Cu3MnNi4 (No. 42) was studied in DFT-PBEsol (remark: doubtful: the cell and its end members may not have kept one structure), where its ΔH_mix relative to NiCu (Pmmn) and NiMn (Pmmn) equals 1.665 meV/atom.